Co₄GeSi₃ in R3, under uniaxial strain of -1% in the [11-20] direction | GFN1-xTB (tight binding) | strain energy per atom 0.716 meV atom⁻¹ | stress along the uniaxial loading direction (positive for tension) -2.022 GPa
BaSrHf₂O₆ in P4/mmm, under biaxial strain of +2% in the (001) plane | PET-OMat-S+D3(BJ) (machine-learned potential) | strain energy per atom 12.81 meV atom⁻¹ | average of the two in-plane principal stresses (tension taken as positive) 6.855 GPa